Sc2NiGa2 (space group Amm2) was studied in r2SCAN meta-GGA, where its E_form equals -0.63 eV atom⁻¹. NbIr6Zn5 (space group Cmmm) was studied in r2SCAN meta-GGA, where its E_form equals -0.35 eV atom⁻¹.